Simulation summary

Within r2SCAN+U+rVV10, Co₂(TeO₃)Cl₂ in No. 11 (at 300 K) is found to have a cubic anharmonic force as a percentage of the harmonic force at classical thermal displacements of 17, a 4ph percentage of the scattering rate of heat-carrying modes of 11 and a wave-like tunneling share of κL in percent of 9.
Within r2SCAN+rVV10 and r2SCAN, SrBi₂Te₄ in No. 166 is found to have a mean polar LO phonon energy of 15 meV.